Simulation summary

formula; space group; system; functional; remark; result
near-interface V_Al in a pseudomorphic Al0.25Ga0.75N/GaN(0001) heterostructure; -; interface 2: N-polar GaN(000-1) in contact with Al0.25Ga0.75N, site 6.1 Å into Al0.25Ga0.75N with 4 N neighbours; TASK; "one site in one model; a broken-symmetry spin state; the same calculation in HSE06 missed its lab check"; effective electron correlation energy, U_eff, of the defect in charge state 0 0.88 eV
hydroxyl-terminated wurtzite ZnO(0001) with bridging OH at a surface density of 5.6 nm⁻²; -; "Si atom (in H8NSi3; bonded to 2 H and N, and to O of the surface; Si-N 1.76 Å, Si-surface O 1.69 Å) of reacted trisilylamine (split into H8NSi3 (on O and Zn) and H (on Zn)), adsorption density 0.92 nm⁻²"; HSE06 ΔSCF on r2SCAN+rVV10 geometries; "its lab check passed, but had no case like this; the slab has an unscreened polarization field; the slab's own field lowers the top's lines by roughly 0.2 eV against the substrate's; other products may be lower"; Si 2p3/2 core ionization energy (relative to the vacuum level of the surface with no adsorbate, calibrated using one experimental peak) 105.01 eV
4H-SiC(0001) with a full H monolayer on the surface Si atoms, after 1.0 nm⁻² of the H have been replaced by I; -; 0.98 nm² surface cell; r2SCAN+rVV10; "on the hexagonally stacked one of this polytype's two terraces; this method missed its lab check on level shifts"; "valence band edge of the top half of the slab, referenced to the vacuum level -6.51 eV; lowest unoccupied state in the upper half of the slab, referenced to the vacuum level -3.44 eV"
Mo2C (dimolybdenum carbide); Pbcn; S bound to the Mo vacancy, S coordinated by 4 Mo and 2 C, host C displaced from the lattice sites; DFT-r2SCAN; "not checked against measurements; the lowest interstitial has a host atom off its site, which may take a high barrier to reach; in the undisturbed crystal it would dissolve less, bind to vacancies more strongly and perhaps move faster"; "binding energy Eb between the vacancy and the S interstitial (zero-point vibrations omitted, positive if binding is favourable) 2.83 eV; ZPE-corrected binding energy of interstitial sulfur to the vacancy (positive for attraction) 2.85 eV"
amorphous HfOF2; -; reaction Hf* + 4 F* + 4 Hacac(g) → Hf vacancy + Hf(acac)4(g) + 4 HF(g) at a top Hf atom (originally bonded to 6 F), 1.39 nm² cell; HSE06-D3(BJ)//r2SCAN+rVV10; "r2SCAN+rVV10 missed its lab check on which materials etch; one site of one small amorphous model"; ΔE_rxn per atom removed (overall reaction) 2.60 eV
gas-phase dissociative electron attachment e⁻ + TeCl(NHtBu) → Te(NHtBu) + Cl⁻; -; -; B2GP-PLYP-D3(BJ)//ωB97X-D3(BJ); not checked against measurements; 0 K thermochemical limit for the reaction -0.81 eV
a-In–Ga–Zn–O with cation ratio In:Ga:Zn = 10:1:1; -; "O atom (bonded to 3 In and 1 Ga; 2.64 Å from the defect) at an O vacancy holding one H (charge +1; as H on metal; the missing O was bonded to 3 In and 1 Ga; nearest metals Ga at 1.8 Å, In at 2.2 Å, In at 2.5 Å, In at 2.8 Å and In at 3.6 Å)"; DFT-r2SCAN; "such values missed their lab check; a learned potential made the glass; the structure isn't a minimum in HSE06"; "C_Q(¹⁷O) -2.03 MHz; EFG asymmetry parameter η 0.44"
clean Pd(111); -; "Cl atom (bonded to 3 Pd of the surface; one of 2 alike) of reacted Cl2 (split into 2 × Cl (on Pd)), adsorption density 0.95 nm⁻²"; r2SCAN+rVV10; other products may be lower; "min. Cl-Pd bond length (to surface) 2.42 angstrom; maximum Cl–Pd bond distance to the substrate 2.43 angstrom; vertical offset Δz from the highest non-H atom of the pre-adsorption surface 1.8 angstrom"
AlIn3As4; P-43m; Li interstitial (Li_i), ordered phase of the alloy, optimal growth conditions for incorporation, Li chemical potential -0.92 eV relative to its elemental reference; r2SCAN+rVV10 with HSE06 band edges + a hydrogenic model with r2SCAN's band mass; "a lower state may be missing; not checked against measurements"; formation energy E_f of the defect with charge 0 for a Fermi level at the top of the valence band 0.43 eV
2H-aluminum nitride; -; S–vacancy defect pair (S_N–V_Al), μ_tot(q = 0) = 2 μB, μ_tot(q = -1) = 1 μB, q = -1 in a metastable atomic configuration; DFT-r2SCAN; such energies were too low in their lab check; "photon energy of vertical emission on electron capture at charge 0, if radiative 2.82 eV; vertical photoionization energy for electron emission from charge state -1 3.96 eV; vertical emission energy for radiative hole capture at charge state -1 0.95 eV; vertical valence-band-to-defect transition energy, initial charge 0 2.08 eV"
NbN (niobium nitride); P-6m2; Ca in solid solution, chemical-potential range limited by precipitation of the pure elements or by vacancies forming spontaneously, without other compounds as competing phases; optB86b-vdW on r2SCAN geometries; "the same calculation in r2SCAN missed its lab check; a structure wasn't relaxed in its final electronic state; this route is in doubt"; "Nb-rich equilibrium activation enthalpy of diffusion via V_Nb, with its most stable site as the zero of energy 6.07 eV; equilibrium activation energy Q for diffusion via Nb vacancies in the N-rich limit, measured from its lowest-energy site 3.40 eV"
W on Hf's site near the interface of amorphous HfO2 on monolayer WSe2; -; 3.4 Å into the amorphous HfO2 from interface 1, at a site bonded to 6 O; TASK; "one site in one model; the same calculation in HSE06 missed its lab check"; "(+2/+1) charge transition level above the VBM of monolayer WSe2 0.84 eV; (+1/0) charge transition level above the VBM of monolayer WSe2 1.24 eV"
hexagonal lanthana; P-3m1; Hf–vacancy defect pair (Hf_La–V_O), charge +3, on the O site with 4 La at 2.37 to 2.45 Å, atom: O with 1 Hf at 2.15 Å and 4 La at 2.64 to 2.83 Å, 2.2 Å from the defect; r2SCAN ΔSCF; such values missed their lab check; "O 1s XPS chemical shift vs. the equivalent site in the defect-free crystal 0.69 eV; O 1s core-level shift with respect to the site-averaged pristine bulk value 0.43 eV; initial-state component of the oxygen 1s XPS chemical shift, referenced to the same crystallographic site in the defect-free host 0.54 eV; core-hole screening component of the oxygen 1s XPS chemical shift vs. the same crystallographic site in the defect-free crystal 0.15 eV"
OH-functionalized Si(100)-(2×1) with one OH/H pair on each dimer, identically oriented throughout the row; -; reaction O-H* + ZrCp(NMe2)3 → O-Zr(C5H5)(NMe2)2* + HNMe2 (first ligand exchange), 1.18 nm² supercell; r2SCAN+rVV10; "this method missed its lab check on barriers; a barrierless path may exist; the saddle may be that of another motion"; "activation energy from an intermediate 0.05 eV; transition state energy ETS referenced to the non-interacting reactants -1.07 eV; Ea,rev (from adsorbed products) 0.78 eV; overall ΔE‡ including the desorption step (greatest rise from any state to any that follows it) 0.31 eV"
Ge–O bond cleavage by aqueous F⁻ in Ge(OH)3-OSiH3 (a cluster model of SiGe oxide); -; extra explicit waters: 2, etchant: 1 M, mechanism: associative; PBE0-D3(BJ)/SMD//B3LYP-D4; this method missed its lab check; "ΔG‡(25 °C, largest rise from reactants or any earlier minimum) 47.0 kJ mol⁻¹; common logarithm of the transition-state theory (TST) rate per bond per second in 1 molar etchant at 25 °C 4.6"
Al7ScN8; Cm; Pd interstitial (Pd_i), alloy with an ordered atomic arrangement; DFT-HSE06; -; "d_min(Pd–N), q = +4 1.98 angstrom; d_min(Pd–N), q = +3 2.05 angstrom; d_min(Pd–N), q = +2 2.12 angstrom; d_min(Pd–N), q = +1 2.00 angstrom; d_min(Pd–N), q = 0 1.98 angstrom; d_min(Pd–N), q = -2 2.13 angstrom"
clean Al(111); -; "surface Al atom (bonded to 9 Al, and to Si of the adsorbate; 0.1 Å above the adsorbate-free surface's top heavy atom) beside the adsorbed product of the step SiCl4 → SiCl3* + Cl*, adsorption density 0.91 nm⁻²"; r2SCAN+rVV10; the product may have lower forms; "minimum Al–Al bond length 2.82 angstrom; length of the longest aluminum–aluminum bond 2.90 angstrom; Al–Si(ads) bond length 2.47 angstrom"
the aqueous cleavage of the Si-N bond of Si(NHSiH3)2F-NHSiH3 (a cluster model of silicon nitride) by H3PO4 with H3O⁺; -; 3 further explicit waters, etchant at 1 mol/L, its parts already together, associative path; r2SCAN-D4/SMD//B3LYP-D4; this method missed its lab check; "complexation free energy at 25 °C (reactant complex minus separated reactants) 22.7 kJ mol⁻¹; Gibbs free energy of the first transition state (Si-O bond formation) relative to the separated reactants at 25 °C 32.4 kJ mol⁻¹; G(adduct intermediate) − G(separated reactants) at 25 °C -0.6 kJ mol⁻¹; Gibbs free energy of TS2 (Si–N bond cleavage) relative to the separated reactants at 25 °C 8.2 kJ mol⁻¹; ΔGPC relative to isolated reactants (T = 25 °C) -40.3 kJ mol⁻¹"
rutile titanium dioxide; -; O monovacancy (V_O), charge 0, spin 1, about C1 symmetry, nucleus: O with 3 Ti at 1.75 to 2.03 Å, 7.2 Å from the atom with the most spin; r2SCAN on HSE06 geometries; -; "¹⁷O nuclear quadrupole coupling e²Qq/h 1.29 MHz; N↑ − N↓ in the atom's Voronoi cell 0.010 electrons"
gaseous GaMe2(Me-amd); -; name: (N,N'-dimethylacetamidinato)dimethylgallium; G0W0@ωB97X-D3(BJ)//ωB97X-D3(BJ); -; BE of occupied level 1 (levels counted from the highest, degeneracies grouped) 8.0 eV
Si vacancy decorated with 4 H atoms near the interface of Si3N4 on Si(001); -; 1.2 Å from interface 1 on the Si side; DFT-HSE06; "one site in one model; includes a wider rearrangement of the stack; the carrier is trapped on other atoms nearby; not checked against measurements"; reaction energy ΔE for passivation with a reservoir of H2 molecules (Fermi level in the middle of the silicon band gap, negative when exothermic) -2.25 eV
reactant complex of the gas-phase protolysis MoCp2Cl2 + N2H4 → Mo(NH2NH)CpCl2 + CpH; -; in the singlet electronic state; PW6B95-D3(BJ)//ωB97X-D3(BJ); not checked against measurements; ΔH_298 with respect to the isolated reactants -34.1 kJ mol⁻¹
Co replacing Si at the (211) twin in C11b-structured WSi2; -; one segregated atom for every 0.85 nm² of boundary; DFT-PBEsol; not checked against measurements; Rice-Wang ΔW_sep per solute, most favorable free-surface site on either side of the fracture (< 0 embrittling) 1.50 eV
(Ba, Nb)-codoped t-ZrO2 (P42/nmc) with dopants on 6.25% and 12.5% of cation sites, respectively; -; σ = 0, single SQS configuration, Zr26Nb4Ba2O64; DFT-PBEsol; "the same calculation in r2SCAN+rVV10 missed its lab check; the tetragonal cell is distorted, and is tetragonal only on average"; E − E_Pca2_1 -4.4 meV per formula unit
N dangling bond backed by two Si in which Se replaces the N, near the interface of Si2N2O on Si(001); -; 0.4 Å deep in a-Si2N2O, measured from interface 1; HISS; "one site in one model; one charge is only metastable; a nearby site is lower; a lower state of another sort isn't counted; the same calculation in HSE06 missed its lab check"; "(+2/+1) charge transition level above the Si VBM -0.06 eV; (+2/0) charge transition level above the Si VBM -0.09 eV"
TaSi2; P6222; Cd on Si's site, rich limits set by the pure elements or spontaneous vacancies, ignoring other compounds; PBEsol on r2SCAN geometries; not checked against measurements; "Cd impurity formation energy in the Ta-rich limit, referenced to bulk Cd 1.30 eV; Cd impurity formation energy in the Si-rich limit, referenced to bulk Cd 2.18 eV"
B-doped rutile TiO2 with 1 B replacing Ti and 1 interstitial H per 16 formula units; -; lowest-energy configuration found, relaxed to zero stress, space group P1, parent rutile axes with a ≤ b; DFT-PBEsol; "the same calculation in r2SCAN+rVV10 missed its lab check; the rutile cell can't hold a distortion that may lower it; the cell is polar, so this may be a frozen ferroelectric's response; undoped rutile TiO2 comes out much too soft"; "frequency of the soft mode polarized along a 64 cm⁻¹; frequency of the b-polarised soft phonon 79 cm⁻¹; c-axis soft-mode frequency 64 cm⁻¹; soft-mode fraction of the ionic dielectric constant along a 0.35; soft-mode dielectric strength normalised to the sum over all polar phonons (E ∥ b) 0.21; ratio of the soft-mode dielectric strength to the ionic permittivity along c 0.18"
interstitial hydrogen in amorphous indium scandium oxide (In:Sc = 5:1); -; mean over sites, EF = E_CBM, vs. ½H2; DD-PBE0; "a learned potential made the glass; not checked against measurements; some of its traps are shallow in r2SCAN, and may ionise in a larger cell"; defect formation energy, q = -1 0.41 eV
clean Cu(111); -; O atom (bonded to C and Si, and to Cu of the surface) of intact adsorbed SiPh(OMe)3, adsorption density 0.67 nm⁻²; r2SCAN ΔSCF on r2SCAN+rVV10 geometries; its lab check passed, but had no case like this; O 1s binding energy (referenced to the Fermi level, calibrated to one measured line) 532.82 eV
Zn(C2H5) adsorbed on the Pt (111) facet; -; -; rev-vdW-DF2; -; "q_Bader(ads) 0.45 e; adsorption-induced work function shift Δφ for a surface area of 1.29 nm² per adsorbate -0.41 eV; largest harmonic frequency of the adsorbed species 3016 cm⁻¹"
bixbyite yttria; -; Ge–Si defect pair (Ge_Y–Si_Y), charge 0, on the Y site with 6 O at 2.25 to 2.33 Å and the Y site with 6 O at 2.28 Å, atom: Ge with 3 O at 1.89 to 2.04 Å, part of the defect; DFT-r2SCAN; -; Ge Bader charge q (ground state) 1.27 e
the reaction N2H4* → 2 NH2* on Mo(110) precovered with 3.6 PF3 per nm²; -; 1.12 nm² cell; harmonic transition-state theory on optB88-vdW//rev-vdW-DF2; "the same calculation in rev-vdW-DF2 missed its lab check on clean surfaces' barriers; any barrier to entering the layer is left out"; log10 of the reactive sticking coefficient at 300 °C, neglecting site blocking by the layer 0.0